monoclinic ZrO2 in P2_1/c, monoclinic, (Cl(O) + v(O)) complex, charge -2, spin 1/2, on the O site with 4 Zr at a mean 2.21 Å and the O site with 3 Zr at a mean 2.09 Å, about C1 symmetry, nucleus: Zr with 7 O at 2.05 to 2.40 Å, 5.65 Å from the atom with the most spin | r2SCAN on HSE06 geometries (remark: hardly checked against measurements for such a metal; much of the isotropic part may be the PAW potential's error; the isotropic part is numerically unsure by about 3 MHz; the orbital term is left out, and may be large; the isotropic part lacks core polarization; in a test radical the isotropic part was over 25% off the all-electron value) | isotropic hyperfine parameter a for zirconium-91 -10.1 MHz